CaV2O6 (C2/m) was studied in r²SCAN, of the electrons alone, at long wavelengths, where its birefringence equals 0.240 and its optical index n equals 1.981. Ba2Au2SiAs (P-6m2) was studied in r2SCAN, where its net spin moment equals 0.0 μB/atom.